Simulation summary

When monoclinic tantalum ditelluride (C2/m) (treated as non-magnetic) is calculated with r2SCAN+rVV10, the enthalpy of formation is -0.43 eV atom⁻¹.
We ran r2SCAN+U on NiTcF6 (R-3) and found that its calculated electronic band gap is 2.64 eV.
We ran HSEsol on SnTaS2 (P63/mmc) and found that its magnetic moment per atom is 0.00 μB/atom.
We ran r2SCAN+U+rVV10 on triclinic Mn2SrO4 (P-1) and found that its ρ_calc is 4.72 g/cc and its E_hull (compound itself excluded from the hull) is 37 meV per atom.
We ran r2SCAN+U on orthorhombic Mn2CuF6 (Pbcn) and found that its shear modulus μ is 25 GPa and its modulus of elasticity is 68 GPa.
We ran r2SCAN linear response, Monte Carlo on rhombohedral TiPdF6 (R-3) (transition: Néel) and found that its T_N (linear response) is 24 K.
When tetragonal GaFeK2O4 (I-4) is calculated with r2SCAN+rVV10, the maximum atomic magnetic moment μ_max is 3.67 Bohr magnetons, the μ0M is 0.00 T and the ferromagnetic stabilization energy relative to the lowest competing magnetic order is -7 meV per magnetic atom.
When corundum-type cobalt(III) oxide is calculated with HSE06 hybrid DFT, the bulk modulus calculated with the HSE06 hybrid functional is 285 GPa, the HSE06 shear modulus G is 183 GPa and the Young's modulus E from the HSE06 hybrid functional is 452 GPa.
When triclinic FeS2O6F2 (P-1) is calculated with r2SCAN+U, the ρ_calc is 2.68 g/cc and the E_hull (compound itself excluded from the hull) is -24 meV per atom.
When hexagonal AlZn6Cd (P-6m2) is calculated with r2SCAN meta-GGA, the shear modulus μ is 24 GPa and the modulus of elasticity is 66 GPa.
When triclinic CoNiNa2O4 (P-1) is calculated with r2SCAN meta-GGA, the average volume per atom is 9.5 Å³ per atom.
We ran r2SCAN+rVV10 on rhombohedral AcCs2Te2 (R-3m) and found that its calculated electronic band gap is 0.00 eV.
When rhombohedral lithium ferrite (R-3m) is calculated with r2SCAN+U, the enthalpy of formation is -1.77 eV atom⁻¹.
We ran r2SCAN meta-GGA on CuCr5S8 (I-4m2) and found that its ρ_calc is 3.91 g/cc, its E_hull (compound itself excluded from the hull) is 15 meV per atom, its cohesive energy is 4.17 eV atom⁻¹ and its DOS at the Fermi level is 0.29 per eV per atom.
When rhombohedral MnNiO2 (R-3m) is calculated with r2SCAN+U, the shear modulus μ is 86 GPa and the modulus of elasticity is 224 GPa.
When CuTeSeBr (P21/c) is calculated with r2SCAN+rVV10, the enthalpy of formation is -0.25 eV atom⁻¹.
We ran DFT (PBE) on tetragonal WSi2 (I4/mmm) and found that its enthalpy of formation is -0.34 eV atom⁻¹. When it is measured, the formation enthalpy is -94.1 kJ/mol (298 K).
When monoclinic Mo2As3P (Cm) is calculated with r2SCAN meta-GGA, the magnetic moment per atom is 0.00 μB/atom.
We ran r2SCAN+rVV10 on monoclinic CrLi2I4 (C2/m) and found that its maximum atomic magnetic moment μ_max is 3.70 Bohr magnetons, its μ0M is 0.00 T and its ferromagnetic stabilization energy relative to the lowest competing magnetic order is -4 meV per magnetic atom.
We ran r2SCAN meta-GGA on cubic Ar2KRuF6 (Fm-3m) and found that its ρ_calc is 2.89 g/cc, its E_hull (compound itself excluded from the hull) is 14 meV per atom and its cohesive energy is 3.14 eV atom⁻¹.
When monoclinic OsTiLaO6 (C2/m) is calculated with r2SCAN meta-GGA, the enthalpy of formation is -2.63 eV atom⁻¹.
We ran optB86b-vdW on orthorhombic RhSBr (Pmmn) and found that its average volume per atom is 21.9 Å³ per atom.
We ran r2SCAN+rVV10 on orthorhombic CdCs2Se2 (Ibam) and found that its enthalpy of formation is -1.23 eV atom⁻¹.
We ran r2SCAN meta-GGA on tetragonal terbium vanadate (I41/amd) (remark: 4f moments left out) and found that its magnetic moment per atom is 0.00 μB/atom.